ZnBeTeS in Cm, #8 by r²SCAN => formation energy -0.72 eV/atom
PtSn₄S₈Se₂ in P3m1, #156, bismuth substitutional on selenium (BiSe) (next to 3 Pt), sublattice concentration 1/6 by r2SCAN+D3(BJ) => substitution energy 1.00 eV